Calculated properties

r2SCAN meta-GGA predicts that tetragonal Al4Ni3Mn (P4/mmm, tetragonal) has a shear modulus of elasticity of 80.0 GPa, a Young's modulus (Y) of 201 GPa, a Poisson's ratio (μ) of 0.26, a density of 5.75 g/cm3, a bulk modulus of elasticity of 138 GPa and a universal anisotropy of 2.0.
r2SCAN meta-GGA gives tetragonal ordered YIr2Ge1.5Si0.5 (P-4m2, tetragonal) a shear modulus of elasticity of 54.1 GPa, a Young's modulus (Y) of 147 GPa, a Poisson's ratio (μ) of 0.36, a density of 11.3 g/cm3, a bulk modulus of elasticity of 179 GPa and a universal anisotropy of 0.03.